Simulation summary

initially bare monoclinic ZrO2(-111), then modified (O replaced by 2 F: 3.0 per nm²), recoil ejection of Zr from the surface, kick along the outward normal to the Zr atom, which has 4 Zr-O and 3 Zr-F bonds to the surface and lies 1.76 Å below the highest atom, 1.33 nm² cell at 0 K, one trajectory after a recoil of 20.15 eV, the departing fragment being the kicked atoms with any ligands that hung on them, less any that have broken away by r2SCAN molecular dynamics -> kinetic energy of the departing fragment along the normal (at 118.5 fs) 0.85 eV, kinetic energy of the departing fragment along the normal (at 158.9 fs) 1.26 eV, kinetic energy of the departing fragment along the normal (at 193.16 fs) 1.35 eV
cobalt monosilicide (P2_13, No. 198), free-standing 1.75 nm thick (100) film, 32 atomic layers, Co/Si termination on both surfaces, each cut 0.87 Å above the next Co/Si layer, ordered H adlayer on the top surface at 5.2 atoms/nm², T = 300 K, transport along the higher-conductance in-plane <100> direction, projected onto atomic spheres by DFT-r2SCAN (remark: magnetic here, unlike the bulk, perhaps spuriously; functionals differ widely on its moments) -> share of the ballistic conductance (layer 30 from the top, Si) 1.4 %, share of the ballistic conductance (layer 31 from the top, Si) 1.3 %, share of the ballistic conductance (layer 32 from the top, Co) 6.5 %
H interstitial defect near the HfO2–GaN(0001) interface, depth 5.1 Å in GaN from interface 2 (N-polar (000-1) GaN/HfO2), q = +1: bonded to 1 N, q = -1: bonded to 3 Ga by DFT-HSE06 (remark: one site in one model; this method missed its lab check) -> isotropic H-1 hyperfine coupling of the atom with the most spin (charge state 0) 1171.5 MHz
sapphire (aluminium oxide), pair made of N substituting for O and a Cu interstitial, charge +2, spin 1, about C1 symmetry, nucleus: O with 4 Al at 1.90 to 2.09 Å and 1 Cu at 1.94 Å, 1.94 Å from the atom with the most spin, mean of 2 alike by r2SCAN on HSE06 geometries (remark: in a test radical the isotropic part was over 25% off the all-electron value) -> isotropic ¹⁷O hyperfine coupling a -23.7 MHz, axial ¹⁷O hyperfine coupling b (A∥ = a + 2b) -13.0 MHz
the reaction Si2H6* + Cl* → SiH3SiH2* + HCl* on Si-terminated TaSi2(10-12) precovered with 9.2 Cl per nm², 1.53 nm² cell by r2SCAN+rVV10//rev-vdW-DF2 (remark: the same calculation in rev-vdW-DF2 missed its lab check on clean surfaces' barriers; the surface itself rearranges; the layer rearranges into a lower form than its reference; it may split as it lands; the layer rearranges into a higher form than its reference, and a lower one may exist; an adsorbed state may be short-lived; the layer has a lower arrangement that the search missed; the barrier may be too high, as the path starts above the reactants' lowest state; may include a further rebuilding of the surface; the layer is metastable) -> activation barrier from the separately adsorbed reactants 3.01 eV
SiBr3* dissociation into SiBr2* + Br* on ScSi(010) (Sc/Si termination, c < a < b setting) by r2SCAN+rVV10//rev-vdW-DF2 (remark: not checked against measurements) -> reaction energy (each species adsorbed separately) -1.43 eV
precursor complex for gas-phase protolysis, MoO2Cl2 + CH3C(O)OH → MoO2(CH3C(O)O)Cl + HCl, in the singlet electronic state by PW6B95-D3(BJ)//ωB97X-D3(BJ) (remark: not checked against measurements) -> enthalpy at 298 K relative to the separated reactants -38.6 kJ/mol
reaction Al(N(CH3)2)(acac)* → Al(acac)* + N(CH3)2* on Al-terminated NiAl(100), acac: acetylacetonate by RPBE//rev-vdW-DF2 (remark: this method puts whole depositions too far uphill) -> reaction energy (each species adsorbed separately) 0.38 eV
amorphous ternary oxide containing gallium and zinc in a mole ratio of 2 to 1, O atom (bonded to 2 Ga at 1.83 to 1.86 Å), no defects, quench #6 by r2SCAN with semicore states (remark: such values missed their lab check; a learned potential made the glass) -> quadrupole coupling C_Q of ¹⁷O -3.79 MHz
acid hydrolysis of the B-O bond in B(OH)2-OSi(OH)3 (a borosilicate glass cluster model) with H3O⁺ in aqueous solution, with 6 extra explicit water molecules and 1 M etchant, via an associative route by ωB97M-V/C-PCM//B3LYP-D4 (remark: this method missed its lab check; probably too high, as the hydronium must stay beside the bond) -> Gibbs energy of the reactant complex relative to the separated reactants (25 °C) 15.0 kJ/mol, Gibbs energy of the first transition state relative to the separated reactants (B-O forms, 25 °C) 51.1 kJ/mol, Gibbs energy of the first intermediate relative to the separated reactants (adduct, 25 °C) 44.4 kJ/mol, Gibbs energy of the second intermediate relative to the separated reactants (adduct, 25 °C) 58.1 kJ/mol, Gibbs energy of the product complex relative to the separated reactants (25 °C) 35.0 kJ/mol
amorphous ternary oxide containing indium and gallium in a mole ratio of 2 to 1, O atom (bonded to 2 In and 1 Ga; 2.99 Å from the defect) at an O vacancy (charge +2; the missing O was bonded to 4 In; nearest metals In at 2.3 Å, In at 2.4 Å, In at 2.5 Å, In at 2.8 Å and In at 3.0 Å) by HSE06 on r2SCAN geometries (remark: such values missed their lab check; a learned potential made the glass) -> quadrupole coupling C_Q of ¹⁷O 5.33 MHz
non-crystalline SiO2 carrying 4.1 Si-CH3 terminations per nm² of surface, Hf atom (bonded to 4 O, and to O of the surface) of intact adsorbed Hf(OEt)4, coverage = 0.34/nm2 by r2SCAN+rVV10 (remark: one small patch, and a learned potential made the glass) -> shortest bond length Hf-O 1.92 Å, longest bond length Hf-O 1.96 Å, bond length Hf-O (to the surface) 2.65 Å, height above the adsorbate-free surface's top heavy atom 1.0 Å
dysprosium(III) oxide (Ia-3, No. 206), Ru interstitial, μ_i = μ_i(pure element) for every species by DFT-HSE06 (remark: a lower state may be missing; a hybrid suits this metal reservoir poorly; the guest's 4f shell is frozen; not checked against measurements) -> formation energy with Fermi level at valence band top (charge 0) 5.00 eV, formation energy with Fermi level at valence band top (charge -2) 14.78 eV
(100) surface of aluminum, initially bare, with 12.6 fluorine atoms added per square nanometer, recoil ejection of Al from the surface, kick along the outward normal to the Al atom, which has 6 Al-F and 2 Al-Al bonds to the surface and lies 1.16 Å below the highest atom, 1.27 nm² cell at 0 K, one trajectory after a recoil of 13.11 eV by r2SCAN molecular dynamics -> gain in potential energy (at 62.16 fs) 7.47 eV, gain in potential energy (at 73.31 fs) 8.87 eV, gain in potential energy (at 89.49 fs) 8.62 eV, gain in potential energy (at 108.47 fs) 8.62 eV, gain in potential energy (at 131.36 fs) 9.81 eV
wurtzite aluminum nitride (P6_3mc, No. 186), Pd substituting for Al, charge +1, spin 1, about C3v symmetry, nucleus: Pd with 4 N at 2.00 to 2.05 Å, part of the defect and with the most spin by DD-PBE0 on HSE06 geometries (remark: transition-metal guests' couplings missed their lab check; the orbital term is left out, and may be large) -> axial ¹⁰⁵Pd hyperfine coupling b (A∥ = a + 2b) 25.0 MHz
bare, unpassivated (001) surface of the monoclinic polymorph of HfO2, surface Hf atom (bonded to 4 O, and to Cl of the adsorbate; 0.9 Å below the adsorbate-free surface's top heavy atom) beside intact adsorbed SiMe3Cl, coverage = 0.95/nm2 by r2SCAN+rVV10 (remark: the surface is metastable, as it has a lower form; at best metastable, as a reacted form is lower; a bond of the surface opens) -> shortest bond length Hf-O 1.91 Å, longest bond length Hf-O 2.07 Å, bond length Hf-Cl (to the adsorbate) 2.62 Å
a-In–Ga–Zn–O with cation ratio In:Ga:Zn = 2:1:3, O atom (neighbours Zn at 1.98 Å (which has 4 O), In at 2.08 Å (5 O), Zn at 2.28 Å (5 O), In at 2.30 Å (5 O); 2.66 Å from the defect) at interstitial H (charge -1; as H on metal; nearest metals Zn at 1.6 Å, In at 1.9 Å, In at 3.1 Å, In at 3.3 Å and Zn at 3.5 Å) by HSE06 on r2SCAN geometries (remark: such values missed their lab check; a learned potential made the glass; usually not the lowest form at this charge) -> quadrupole coupling C_Q of ¹⁷O 4.22 MHz, field-gradient asymmetry η 0.15
interstitial H in amorphous In-Sn-Zn oxide (In:Sn:Zn = 3:1:2) by HSE06 (relaxed in HSE06) (remark: a learned potential made the glass; probably too shallow; leaves out levels buried in the valence band) -> standard deviation over sites of the filled Kohn-Sham level of H (charge -1) 0.15 eV
RuCp2 adsorbed on Ge(111), with one Cl on each top Ge atom, molecular adsorption, coverage 0.80 nm⁻² by HSE06-D3//r2SCAN+rVV10 (remark: not checked against measurements; the gap nearly closes, so it's sensitive to the cell and method) -> adsorption energy (negative if bound) -0.49 eV
the reaction CH3OH* → CH2OH* + H* on Ru(10-15) precovered with 1.2 dmpd per nm², 1.69 nm² cell, dmpd: 2,4-dimethylpentadienyl by rev-vdW-DF2 (remark: not checked against measurements) -> reaction energy (each species adsorbed separately) -0.34 eV
TiN(111)/o-Hf0.5Zr0.5O2/TiN(111) capacitor, O on N's site (1.2 Å into the electrode from the electrode's outer plane that the polarization points towards; nearest its centre are O at 0.0 Å, Ti at 2.1 Å and Ti at 2.1 Å) in a stack by PBEsol on r2SCAN geometries (remark: atoms' shifts narrowly missed their lab check; one small model of the interface; the stack's own moments are left out) -> initial-state O 1s binding-energy shift caused by the defect (one atom 3.0 Å from the defect's centre) 0.01 eV, initial-state O 1s binding-energy shift caused by the defect (one atom 3.1 Å from the defect's centre) 0.05 eV
a-In–Ga–Zn–O with cation ratio In:Ga:Zn = 1:3:6, O atom (bonded to 1 Ga and 3 Zn; 3.61 Å from the defect) at an O vacancy with one H 2.9 Å away (charge -1; as H on metal; the missing O was bonded to 1 Ga and 2 Zn; the metals nearest to the vacant site are Ga at 1.5 Å, Zn at 1.7 Å, Zn at 1.8 Å, Zn at 2.7 Å and Ga at 3.3 Å) by HSE06 on r2SCAN geometries (remark: such values missed their lab check; a learned potential made the glass; metals trap two of the electrons, and in HSE06 such forms are almost never as stable as charge +1; the sign means little, as η is near 1) -> quadrupole coupling C_Q of ¹⁷O 1.38 MHz
wurtzite Al0.67Sc0.33N(0001) capacitor with short-circuited Mo(110) electrodes, 8 cation planes thick, ordered alloy with zigzag chains of the rarer cation, bcc Mo strained to fit the film, single domain, with 1/3 O added for each outermost cation at its top interface by LDA on r2SCAN+rVV10 geometries (remark: not checked against measurements; an interface reacted; such voltages were far off in lab checks, mostly with the wrong sign) -> built-in voltage (top electron barrier minus bottom, at zero displacement field) 0.11 V
amorphous ternary oxide containing indium and gallium in a mole ratio of 1 to 1, In atom (bonded to 6 O; 3.73 Å from the defect) at an O vacancy holding one H (charge -1; as H on metal; the missing O was bonded to 3 In and 1 Ga; nearest metals Ga at 1.9 Å, In at 2.4 Å, In at 2.6 Å, In at 2.7 Å and In at 3.1 Å) by HSE06 on r2SCAN geometries (remark: such values missed their lab check, which had only other elements; a learned potential made the glass; it may ionize in a larger cell; metals trap two of the electrons, and in HSE06 such forms are almost never as stable as charge +1; includes a lasting rearrangement of the glass) -> quadrupole coupling C_Q of ¹¹⁵In 244 MHz